Simulation summary

monoclinic YbGeF7 [P2_1]
functional: hybrid DFT (HSE06)
computed least direct gap: 6.27 eV